Computed values

formula & symmetry & system & theory & remark & density of states within about 0.4 eV of the Fermi level [states/eV per atom] \\
\hline
SnGe & Imm2 & In substitutional on Sn ($\mathrm{In_{Sn}}$) (site 1 of 5), 20% In doping & r²SCAN & doubtful & 0.186 \\